DFT results

With HSE06 hybrid DFT, we obtain for HfSc₂Ge₂ in P4/mbm a density of states within about 0.2 eV of the Fermi energy of 0.565 states/eV per atom. Calculations on the PtHf₆Te₂ (10-10) surface in P-62m (t_film = 19.8 Å) with rMS-RPBEl yield a density of states within about 0.2 eV of the Fermi energy of 0.752 states/eV per atom. Calculations on a substitutional S impurity at the Se site (S_Se) (site 1 of 3) in Sn₅TeSe₅ in P-1 (1 in every 15 substituted) with optPBE-vdW (remark: doubtful: the cells may differ in a second way, such as a distortion that only some of them made, so their differences needn't come from the stated change) yield a density of states within about 0.4 eV of the Fermi energy of 0.389 states/eV per atom. Calculations on Si substituting for Cu in L10 AuCu in P4/mmm (1 in 16) with HSE06 hybrid DFT yield an energy of substitution of 0.54 eV. Calculations on a neutral Ga-on-Se antisite (site 1 of 2) in Ga3AlSe2S2 in P3m1 (32-atom cell) with rVV10 (remark: doubtful: the moment doesn't fit the electron count, so bands are partly filled on this k-mesh) yield a total spin magnetic moment of the cell of 0.556 μ_B and a max. atomic spin moment m_s of 0.099 μ_B. Calculations on a substitutional Na impurity at the Li site (Na_Li) (9-fold site) in LiP in P2₁/c (1 in every 32 substituted) with HSE06 hybrid DFT yield a calculated largest spacing between adjacent energy levels near the Fermi level of 1.489 eV and a calculated E_LUMO − E_HOMO of 1.489 eV. Calculations on neutral interstitial C (Cᵢ) in PtCo₂ in I4/mmm (27 atoms per supercell) with HSE06 hybrid DFT (remark: doubtful: the cells may be in different spin or electronic states, so their differences needn't come from the stated change) yield a density of states within about 0.4 eV of the Fermi energy of 0.345 states/eV per atom, a near-E_F spin polarization of -38.15 %, a total spin magnetic moment of the cell of 38.82 μ_B and a max. atomic spin moment m_s of 2.290 μ_B. With HSE06 hybrid DFT, we obtain for Sn substituting for Si (site 1 of 3) in PtNi2Si3 in R3m (1 in 12) an energy of substitution of 0.23 eV. Calculations on a substitutional B impurity at the C site (B_C) (5-fold site) in CaC₂-III (1 in every 16 substituted) with DFT-LDA yield a calculated E_LUMO − E_HOMO of 0.355 eV. Calculations on a substitutional Ti impurity at the Cr site (Ti_Cr) in Cr₄WHf in F-43m (1 in every 16 substituted) with r2SCAN meta-GGA yield an energy of substitution of -0.32 eV. With DFT (PBEsol), we obtain for Gd substituting for La in delafossite LaCuO2 in R-3m (1 in 13) an energy of substitution of -0.02 eV. Calculations on a neutral In vacancy (V_In) (site 1 of 3) in GaIn₆ScN₈ in C2/m (32-atom supercell, referenced to the pure elements) with DFT (PBEsol) yield an E_form of 4.54 eV. Calculations on a (110) film of KNa2Sb (about 8 Å thick, with Li for the outermost Na) with DFT-LDA yield a VBM depth below vacuum of 3.59 eV. With optB88-vdW, we obtain for a neutral Hf-on-Zr antisite (site 2 of 2) in HfZr2TaSe8 in P2/m (24-atom cell, from the pure elements) (remark: doubtful: it includes the strain energy of another functional's geometry) an E_form of 0.09 eV. Calculations on Sn₂GaAu₂ in Cmc2₁ with r2SCAN meta-GGA yield an a-axis length of 4.285 Å, a b-axis length of 13.06 Å and a c-axis lattice parameter of 8.601 Å. Calculations on a neutral Ag vacancy (V_Ag) (next to 8 Ag and 4 Cu) in CuAg₄ in I4/mmm (25 atoms per supercell) with HSE06 hybrid DFT yield a density of states within about 0.4 eV of the Fermi energy of 0.231 states/eV per atom. Calculations on IrZrHf₂N in Cmcm with r2SCAN meta-GGA yield a ΔH_f of -1.30 eV atom⁻¹. Calculations on Cs₂PoCl₂Br₄ in I4/mmm with r2SCAN meta-GGA yield a volume of 37.0 Å³/atom. With HSE06 hybrid DFT, we obtain for a substitutional Zn impurity at the Pt site (Zn_Pt) in PtRhSi in F-43m (1 in every 8 substituted) an energy of substitution of 1.17 eV. With r2SCAN+SOC, we obtain for a neutral Nb vacancy (site 2 of 3) in Ta2Nb3C2N3 in P3m1 (40-atom cell) a density of states within about 0.4 eV of the Fermi energy of 0.386 states/eV per atom. Calculations on neutral interstitial In (Inᵢ) in InZnZr₂ in P4/mmm (32 atoms per supercell) with r2SCAN meta-GGA (remark: doubtful: a label or description may not fit the structure that was computed) yield a density of states within about 0.4 eV of the Fermi energy of 0.706 states/eV per atom. Calculations on a neutral Ge vacancy (V_Ge) (next to 2 Ge, 3 Si and 5 W) in MoW₄Ge₅Si₅ in Cm (30-atom supercell, referenced to the pure elements) with MACE-MPA-0 (machine-learned potential) yield an E_form of 1.03 eV. With PET-OMat-S+D3(BJ) (machine-learned potential), we obtain for Rb₂GeBr₂I₂ in I4/mmm a bulk modulus K of 17 GPa. With HSE06 hybrid DFT, we obtain for spinel Ga₂ZnO₄ a volume of 10.4 Å³/atom.